Calculated properties

We ran DFT-LDA on Sc2MnCuSn4 (space group Amm2) and found that its magnetic moment is 0.25 μB per atom.
We ran DFT (PBEsol) on BaSrLaBiO6 (space group Cm) and found that its formation energy is -2.48 eV per atom.
We ran Stillinger-Weber (force field) on Hg4Zn3Se2Te5 (space group R3m, no. 160) and found that its V/N is 29.6 A^3/atom.
We ran r2SCAN meta-GGA on FeNi9Cu2 (space group P4/mmm, no. 123) (ε = +2.4% along [001], all other strain components zero) and found that its ⟨d_NN⟩ is 2.483 Å, its shortest Fe–neighbor distance in the first coordination shell is 2.483 Å and its maximum distance from Fe to its first-shell neighbors is 2.497 Å.